Computed values

NbRu2RhAl2 [P4mm], (110) surface plane, 4.3 Å thick by HSE06 -> electronic density of states near the Fermi level (within about 0.2 eV) 0.504 states/eV per atom